Simulation summary

1. WMoO4 (Cm), at 3 GPa: PBE+D3(BJ) distance from Mo to its farthest first-shell neighbor 2.054 Å, volume change -4.197 %
2. W2MoO9 (Cmmm), -0.5% biaxial strain in the (001) plane: DFT (PBE) distance from Mo to its farthest first-shell neighbor 1.916 Å, (001) out-of-plane strain 0.059 %
3. W3MoS8 (Imm2): PBE+D3(BJ) distance from Mo to its farthest first-shell neighbor 2.406 Å
4. VW3MoC4N (Cm), +1.5% uniaxial strain along [100]: DFT (r2SCAN) distance from Mo to its farthest first-shell neighbor 2.222 Å, mean transverse strain ε_trans -0.280 %
5. ZrWMo (Imma), +0.5% biaxial strain in the (001) plane: DFT (PBEsol) distance from Mo to its farthest first-shell neighbor 2.672 Å, (001) out-of-plane strain -0.552 %
6. WMo3S8 (Pmm2): PBE+D3(BJ) distance from Mo to its farthest first-shell neighbor 2.406 Å
7. Re2MoSe4 (P1): DFT (r2SCAN) distance from Mo to its farthest first-shell neighbor 2.682 Å
8. IrMoGe2 (P21), -1.6% biaxial strain parallel to (001): DFT (r2SCAN) distance from Mo to its farthest first-shell neighbor 3.129 Å
9. MoWS3Te (Imm2): PBE+D3(BJ) distance from Mo to its farthest first-shell neighbor 2.419 Å
10. Nb2Mo3 (C2/m), -1% uniaxial strain along [100]: DFT (r2SCAN) distance from Mo to its farthest first-shell neighbor 2.799 Å, mean transverse strain ε_trans 0.357 %
11. Mo2W3Si10 (Fmmm): DFT (PBEsol) distance from Mo to its farthest first-shell neighbor 2.620 Å
12. MoWTi2Si4 (Pm), +3% biaxial strain parallel to (001): DFT (PBE) distance from Mo to its farthest first-shell neighbor 2.661 Å, (001) out-of-plane strain -2.578 %